clean Cu(111) surface, surface Cu atom (bonded to 9 Cu, and to O of the adsorbate; 0.1 Å above the adsorbate-free surface's top heavy atom; one of 2 alike) beside the adsorbed product of the step Cu(acac)2 → Cu(acac)* + acac*, θ = 1.14 nm⁻² by r²SCAN ΔSCF on r²SCAN+rVV10 geometries (remark: its lab check passed, but had no case like this; the product may have lower forms) -> binding energy of the Cu 2p3/2 photoemission line (zero at the Fermi level, calibrated using one measured line) 932.40 eV, E_B(Cu 2p3/2) − E_B(substrate Cu 2p3/2) -0.41 eV, Cu 2p3/2 initial-state shift vs. the substrate line -0.42 eV, relaxation contribution to the Cu 2p3/2 chemical shift with respect to the substrate peak 0.01 eV